Calculated properties

## neutral O atom interacting with a neutral Au atom in vacuum, lowest electronic state found, relative to the separate atoms
scalar-relativistic Hartree-Fock results
remark: not checked against measurements
energy relative to the separated atoms at R = 0.5 Å: 964.7 eV
energy relative to the separated atoms at R = 0.6 Å: 526.5 eV
energy relative to the separated atoms at R = 0.7 Å: 296.6 eV
energy relative to the separated atoms at R = 0.8 Å: 173.8 eV
energy relative to the separated atoms at R = 0.9 Å: 104.9 eV
energy relative to the separated atoms at R = 1 Å: 63.95 eV

## neutral Ti atom interacting with a neutral Se atom in vacuum, lowest electronic state found, relative to the separate atoms
scalar-relativistic PBE0 results
remark: not checked against measurements
energy relative to the separated atoms at R = 2 Å: -3.727 eV